Computed values

Crystal, Space group, Case, Method, Remark, Result
CaPd₁₂, P6/mmm, "cobalt atom occupying a palladium lattice site (10-fold site), 1 in 36", r2SCAN, -, substitution energy E_sub -0.15 eV
MgC₂, P4₂/mnm, "(1 1 0) surface, 13.9 Å film", PBEsol, -, CBM depth below vacuum 4.22 eV
Mg₃CdZn₂Te₆, Cm, -, HSE06, -, theoretical maximum bandgap in the neighbourhood of the Fermi energy 2.349 eV; theoretical energy separation between the highest filled and lowest empty states 2.349 eV
Zr₂Pt₂SiGe, Pmn2₁, -, PBEsol, -, E_f -1.15 eV/atom
La₂AgCu₃As₄, P-4m2, "neutral copper-site vacancy (4-fold site), 30-atom cell", HISS, -, electronic density of states near the Fermi level (within about 0.4 eV) 0.122 states/eV per atom
Ti6VMoC4, R3m, "neutral V interstitial, 24-atom cell", HSE06, -, electronic density of states near the Fermi level (within about 0.4 eV) 0.433 states/eV per atom
LaY₅AsP₅, P1, -, PET-MAD-S 1.6 (machine-learned potential), -, bulk modulus 79 GPa
TaRuO₄, I4₁md, "(1 1 0) surface, 9.6 Å film", HSE06, -, theoretical band gap Eg 1.13 eV
Ti₂Cu₃Al, P6₃/mmc, "(10-10) surface, 8.5 Å film", HSE06, doubtful: it includes the strain energy of another functional's geometry, surface energy γ 1.83 J m-2
NbMoCoAl9, P312, "Ag substituting for Al (site 3 of 4), 1 in 27", SevenNet-l3i5 (machine-learned potential), -, substitution energy E_sub 0.87 eV
Ba₃Nb₄O₁₂, Im-3m, "calcium atom occupying a barium lattice site, 1 in 6", r2SCAN+SOC, doubtful, electronic density of states near the Fermi level (within about 0.4 eV) 0.178 states/eV per atom
BaGa, P63/mmc, "neutral Ga interstitial, 24-atom cell", PBEsol, doubtful, electronic density of states near the Fermi level (within about 0.4 eV) 0.761 states/eV per atom
Ba₂PdAg₃Sb₄, P-4m2, "neutral hydrogen at an interstitial site, 30-atom cell", OFR2, doubtful, electronic density of states near the Fermi level (within about 0.4 eV) 0.370 states/eV per atom
BeHfSi, P63/mmc, "Sn substituting for Si, 1 in 24", HSE06, -, theoretical energy separation between the highest filled and lowest empty states 0.000 eV
KClF2, R-3m, "(11-20) surface, 13.0 Å film", r2SCAN, -, "theoretical direct gap Eg,dir 3.656 eV"
chalcopyrite ZnSiAs2, I-42d, "Nb substituting for Zn, 1 in 10", HSE06, -, "a-axis length 5.655 Å; c lattice constant 10.94 Å; ⟨dNN⟩ (dopant site, 4-fold coordination) 2.524 Å; relative variation of the volume per atom 0.909 %"
Ti2CuSn, P4/mmm, "neutral Sn vacancy, 32-atom cell, from the pure elements", HSE06, doubtful: it includes the strain energy of another functional's geometry, E_form 3.85 eV
Hf₃CoGa₃, C2/m, -, r2SCAN, -, E_f -0.52 eV/atom
InGa₇Se₄S₄, Pm, "neutral native gallium interstitial, 32-atom cell, from the pure elements", vdW-DF3-opt1, doubtful: it includes the strain energy of another functional's geometry, E_form 1.54 eV
Y2Ni6B, Fm-3m, "(111) surface, 13.4 Å film", WC, doubtful: it includes the strain energy of another functional's geometry, surface energy γ 1.46 J m-2
HfRhAs, Pnma, "neutral arsenic-site vacancy, 24-atom cell, from the pure elements", r2SCAN, -, E_form 3.19 eV
BaPdAs, P-6m2, "(11-20) surface, 4.3 Å film", rev-vdW-DF2, doubtful, electronic density of states near the Fermi level (within about 0.2 eV) 1.186 states/eV per atom
MgIr₄, -, "(110) surface slab, about 13 Å thick ({210} on the underlying cubic axes)", PBEsol, -, electron work function 5.20 eV
LiCu₂AgO₄, Pmm2, -, rSCAN, doubtful: it includes the strain energy of another functional's geometry, formation energy referenced to the Pmmm phases of Cu₃AgO₄ and Li₃AgO₄ -94.72 meV/atom
Ag₂HgSI₂, Cmc2₁, "(1 0 0) surface, 20.3 Å film", LDA, -, theoretical band gap Eg 1.43 eV
CoNi₂Ga₃, P4/mmm, -, MS-PBEl, -, electronic density of states near the Fermi level (within about 0.4 eV) 0.494 states/eV per atom
SrAg₂Te₂, C2/c, "(0 1 0) surface, 8.8 Å film", HSE06, -, CBM depth below vacuum 2.39 eV
LaAgCu, C2/m, "(100) surface, 8.1 Å film", PBEsol, -, surface energy γ 1.26 J m-2
YNiIn₂, Cmcm, -, PBEsol, -, Debye temperature derived from elastic moduli 294.2 K
Ga₃Al₃As₅Sb, Pm, "neutral arsenic-site vacancy (site 5 of 5), 24-atom cell, from the pure elements", MACE-MPA-0 (machine-learned potential), -, E_form 3.25 eV
MgSiO3 post-perovskite, Cmcm, "Sc substituting for Mg, 1 in 6", r2SCAN, -, substitution energy E_sub 0.59 eV
BaZn3Ga, I4mm, "neutral Zn vacancy (4-fold site), 25-atom cell", LDA, -, electronic density of states near the Fermi level (within about 0.4 eV) 0.538 states/eV per atom